First-principles data

TiWO₅ (100) (#12) | HSE06, as a correction to r²SCAN+rVV10 | HSE06 ionisation potential (IP): 9.95 eV | hybrid-functional (HSE06) electron affinity at the most stable facet: 6.89 eV
WTeO₆ (100) (#201) | HSE06, as a correction to r²SCAN+U+rVV10 | HSE06 ionisation potential (IP): 9.39 eV | hybrid-functional (HSE06) electron affinity at the most stable facet: 5.92 eV
rubidium tellurite (100) (#14), against: Si | HSE06, as a correction to r²SCAN+rVV10 | HSE06 ionisation potential (IP): 5.01 eV | electron affinity χ calculated with HSE06: -0.08 eV
NaLiCdSnS4 (P2/c), (20-1) surface | HSE06, as a correction to r²SCAN+rVV10 | HSE06 ionisation potential (IP): 5.91 eV | electron affinity χ calculated with HSE06: 3.65 eV
KLiMgTe₂ (100) (#119), against: InP | HSE06, as a correction to r²SCAN+rVV10 | HSE06 ionisation potential (IP): 5.26 eV | electron affinity χ calculated with HSE06: 2.26 eV
W₇S₃₀ (001) (#1) | HSE06, as a correction to r²SCAN+rVV10 | HSE06 ionisation potential (IP): 5.85 eV | electron affinity χ calculated with HSE06: 3.46 eV
InAlP₂ (100) (#115) | HSE06, as a correction to r²SCAN+rVV10 | HSE06 ionisation potential (IP): 5.82 eV | hybrid-functional (HSE06) electron affinity at the most stable facet: 3.56 eV
Mg₄CdTe₅ (010) (#8), against: water | HSE06, as a correction to r²SCAN+rVV10 | HSE06 ionisation potential (IP): 6.20 eV | electron affinity χ calculated with HSE06: 3.13 eV
GeAsS3F (C2/m), (001) surface | HSE06, as a correction to r²SCAN+rVV10 (remark: about 2.6 eV less on a face of like energy) | HSE06 ionisation potential (IP): 8.29 eV | electron affinity χ calculated with HSE06: 5.34 eV
lithium indium telluride (110) (#122), atoms: as cut, against: water | HSE06, as a correction to r²SCAN+rVV10 | HSE06 ionisation potential (IP): 5.42 eV | electron affinity χ calculated with HSE06: 2.95 eV
cesium telluride (001) (#62) | HSE06, as a correction to r²SCAN+rVV10 (remark: about 0.8 eV more on a face of like energy) | HSE06 ionisation potential (IP): 3.25 eV | hybrid-functional (HSE06) electron affinity at the most stable facet: 0.45 eV
10H-SiC (P3m1), (11-20) surface | HSE06, as a correction to r²SCAN+rVV10 | HSE06 ionisation potential (IP): 6.29 eV | electron affinity χ calculated with HSE06: 3.03 eV [experiment: SiC (4H, P63mc): electron affinity = 3.1 eV; SiC (cubic, F-43m): ionisation energy = 7 eV (photoemission threshold)]
GeSi₁₇C₁₈ (010) (#6) | HSE06, as a correction to r²SCAN+rVV10 | HSE06 ionisation potential (IP): 6.24 eV | electron affinity χ calculated with HSE06: 3.15 eV
W₅Mo₄S₃₀ (0001) (#143), against: water | HSE06, as a correction to r²SCAN+rVV10 | HSE06 ionisation potential (IP): 6.09 eV | electron affinity χ calculated with HSE06: 3.81 eV
Rb2CuAlAs2 (Ibam), (010) surface | HSE06, as a correction to r²SCAN+rVV10 | HSE06 ionisation potential (IP): 1.24 eV | hybrid-functional (HSE06) electron affinity at the most stable facet: -0.09 eV
LaSc(BO₃)₂ (001) (#4), against: SiC | HSE06, as a correction to r²SCAN (remark: about 0.7 eV more on a face of like energy) | HSE06 ionisation potential (IP): 7.60 eV | electron affinity χ calculated with HSE06: 1.29 eV
KY₂AgO₄ (0001) (#164), against: InP | HSE06, as a correction to r²SCAN (remark: about 3.5 eV more on a face of like energy) | HSE06 ionisation potential (IP): 1.61 eV | electron affinity χ calculated with HSE06: -2.68 eV
(H₃O)₃Cd₃(HCl)₃I₆ClF₂ (001) (#8) | HSE06, as a correction to r²SCAN | HSE06 ionisation potential (IP): 6.94 eV | electron affinity χ calculated with HSE06: 3.62 eV
aluminum phosphide (100) (#61), against: water | HSE06, as a correction to r²SCAN+rVV10 | HSE06 ionisation potential (IP): 6.08 eV | electron affinity χ calculated with HSE06: 3.36 eV
vacancy-ordered double perovskite cesium hafnium iodide (111) | HSE06, with the vacuum from r²SCAN+rVV10 | HSE06 ionisation potential (IP): 6.04 eV | hybrid-functional (HSE06) electron affinity at the most stable facet: 3.07 eV
BiInF₆ (01-12) (#148) | HSE06, as a correction to r²SCAN+rVV10 | HSE06 ionisation potential (IP): 8.41 eV | hybrid-functional (HSE06) electron affinity at the most stable facet: 2.66 eV
SiAsS (010) (#17) | HSE06, as a correction to r²SCAN+rVV10 | HSE06 ionisation potential (IP): 6.22 eV | electron affinity χ calculated with HSE06: 3.45 eV
CsK₃Si₂As₄ (001) (#12) | HSE06, as a correction to r²SCAN+rVV10 (remark: about 0.9 eV more on a face of like energy) | HSE06 ionisation potential (IP): 1.87 eV | electron affinity χ calculated with HSE06: 0.17 eV
CaLa₂ZrO₆ (010) (#14), against: GaAs | HSE06, as a correction to r²SCAN (remark: about 0.3 eV less on a face of like energy) | HSE06 ionisation potential (IP): 6.65 eV | electron affinity χ calculated with HSE06: 0.50 eV